Calculated properties

Task: estimate the LDA result for IrO2 (Pa-3).
Answer: density of states N(E) averaged over approximately EF ± 0.4 eV 0.599 states/eV per atom